First-principles data

formula, symmetry, case, method, remark, ionization potential (IP) [eV]
ordered Sn0.25Si0.25Ge0.5 (11-20), "R3m, no. 160", "4.1 Å film, hydrogen-capped", PBEsol, -, 4.9
m-ZrO2 (001), -, 5.2 Å film, HSE06@PBE, -, 8.3
BN, "P-6m2, no. 187", "2D sheet, 4 layers", PBEsol, doubtful, 5.9
chalcopyrite MgSiN2, I-42d, "(110) surface, 4.9 Å film", PBEsol, -, 5.1